First-principles data

Calculations on BeSiN<sub>2</sub> (space group P2<sub>1</sub>2<sub>1</sub>2<sub>1</sub>, #19) with a calculation of effective masses (r²SCAN on HSE06's structure, without spin-orbit coupling) yield a splitting between the spin-up and spin-down conduction band minima of 0.00 eV, a CB to CB+1 separation ΔE at the CBM k-point of 0.55 eV, a smallest separation ΔE<sub>min</sub> to the next band for near-edge hole states of 0.07 eV, an effective hole mass m<sub>h</sub>* along the direction of smallest mass of 1.86 m0, a largest principal effective mass of holes of 2.60 m0 and an energy separation between the VBM and the opposite-spin valence band edge of 0.00 eV. Calculations on BaLa2O4 (space group Pnma) with a calculation of effective masses (r²SCAN on HSE06's structure, without spin-orbit coupling) yield a splitting between the spin-up and spin-down conduction band minima of 0.00 eV, a CB to CB+1 separation ΔE at the CBM k-point of 0.51 eV, a smallest separation ΔE<sub>min</sub> to the next band for near-edge hole states of 0.00 eV, an effective hole mass m<sub>h</sub>* along the direction of smallest mass of 2.13 m0, a largest principal effective mass of holes of 11.76 m0 and an energy separation between the VBM and the opposite-spin valence band edge of 0.00 eV. Calculations on BiAsO<sub>4</sub> (space group P2<sub>1</sub>/m, #11) with a calculation of effective masses (r²SCAN on HSE06's structure, without spin-orbit coupling) yield a splitting between the spin-up and spin-down conduction band minima of 0.00 eV, a CB to CB+1 separation ΔE at the CBM k-point of 0.68 eV, a smallest separation ΔE<sub>min</sub> to the next band for near-edge hole states of 0.00 eV, an effective hole mass m<sub>h</sub>* along the direction of smallest mass of 0.63 m0, a largest principal effective mass of holes of 4.12 m0 and an energy separation between the VBM and the opposite-spin valence band edge of 0.00 eV. With a calculation of effective masses (r²SCAN on HSE06's structure, without spin-orbit coupling), we obtain for Be<sub>2</sub>Si<sub>3</sub>CN<sub>4</sub> (space group P-4m2, #115) a splitting between the spin-up and spin-down conduction band minima of 0.00 eV, a CB to CB+1 separation ΔE at the CBM k-point of 0.00 eV, a smallest separation ΔE<sub>min</sub> to the next band for near-edge hole states of 0.00 eV, an effective hole mass m<sub>h</sub>* along the direction of smallest mass of 0.59 m0, an energy separation between the VBM and the opposite-spin valence band edge of 0.00 eV and an energy separation between the highest and second-highest valence bands at the VBM k-point of 0.99 eV. With a calculation of effective masses (r²SCAN on HSE06's structure, without spin-orbit coupling), we obtain for Li<sub>2</sub>GaAlO<sub>4</sub> (space group R-3m, #166) a splitting between the spin-up and spin-down conduction band minima of 0.00 eV, a CB to CB+1 separation ΔE at the CBM k-point of 2.01 eV, a smallest separation ΔE<sub>min</sub> to the next band for near-edge hole states of 0.00 eV, an effective hole mass m<sub>h</sub>* along the direction of smallest mass of 2.29 m0, a largest principal effective mass of holes of 2.41 m0 and an energy separation between the VBM and the opposite-spin valence band edge of 0.00 eV. With a calculation of effective masses (r²SCAN on HSE06's structure, without spin-orbit coupling), we obtain for LiBe<sub>2</sub>BS<sub>4</sub> (space group Pmn2<sub>1</sub>, #31) a splitting between the spin-up and spin-down conduction band minima of 0.00 eV, a CB to CB+1 separation ΔE at the CBM k-point of 1.26 eV, a smallest separation ΔE<sub>min</sub> to the next band for near-edge hole states of 0.08 eV, an effective hole mass m<sub>h</sub>* along the direction of smallest mass of 0.36 m0, a largest principal effective mass of holes of 1.77 m0 and an energy separation between the VBM and the opposite-spin valence band edge of 0.00 eV. With a calculation of effective masses (r²SCAN on HSE06's structure, without spin-orbit coupling), we obtain for Ba<sub>2</sub>HfSnO<sub>6</sub> (space group Fm-3m, #225) a splitting between the spin-up and spin-down conduction band minima of 0.00 eV, a CB to CB+1 separation ΔE at the CBM k-point of 0.51 eV, a smallest separation ΔE<sub>min</sub> to the next band for near-edge hole states of 0.00 eV, an effective hole mass m<sub>h</sub>* along the direction of smallest mass of 2.02 m0, a largest principal effective mass of holes of 2.02 m0 and an energy separation between the VBM and the opposite-spin valence band edge of 0.00 eV. Calculations on LiPtAsS2 (space group P21) with DFT (r2SCAN) yield a splitting between the spin-up and spin-down conduction band minima of 0.00 eV, a CB to CB+1 separation ΔE at the CBM k-point of 1.12 eV, a smallest separation ΔE<sub>min</sub> to the next band for near-edge hole states of 0.00 eV, an effective hole mass m<sub>h</sub>* along the direction of smallest mass of 0.69 m0, a largest principal effective mass of holes of 4.44 m0 and an energy separation between the VBM and the opposite-spin valence band edge of 0.00 eV.